Computed values

crystal; symmetry; system; theory; remark; result; expt.
Bi2O2Se (1 0 1) surface; I4/mmm, No. 139; 11.1 Å thin film; PBE+D3(BJ); -; ionization energy 4.51 eV; Bi2O2Se (I4/mmm): ionisation energy = 5.1 eV (n-type, valence band level)
HfTaTe4; P2/m; I substituting for Te (next to 2 Hf and 1 Ta), 1 in 16; PET-OMAD-S (machine-learned potential); doubtful: it includes the strain energy of another functional's geometry; ΔE_sub -0.08 eV; -
Na3Bi; -; (10-10) slab, thickness t ≈ 9 Å; LDA; -; calculated energy band gap 0.00 eV; -
MnNiTi2O6; R3, No. 146; neutral Ti_Mn, 40-atom simulation cell; revPBE; -; "net magnetic moment of the simulation cell (spin only) 9 μB; maximum site-projected spin moment 4.340 μB"; -
Se; Pbam, No. 55; I_Se, 12.5% I-doped; PBEsol; doubtful; DOS near E_F (about ±0.4 eV) 0.374 states/eV per atom; -
SrTe; -; (001) slab, thickness t ≈ 13 Å; HSE06@PBE; -; calculated min. direct gap 2.680 eV; -
CdAs (0 1 0) surface; Pbca, No. 61; 3.9 Å thin film; PBEsol; -; ionization energy 4.62 eV; -
Ta2NbRu3; P4/mmm; (110) surface, 6.5 Å film; PBE; -; DOS near E_F (about ±0.2 eV) 0.768 states/eV per atom; -